Simulation summary

GdYSc2O6 (space group Pmn21) by SCAN+rVV10 (remark: doubtful: it includes the strain energy of another functional's geometry) → formation energy -3.9 eV per atom